DFT results

* In2Al5AsSbP5 [Cm, #8]: PET-MAD-S 1.6 (machine-learned potential) bulk modulus 68 GPa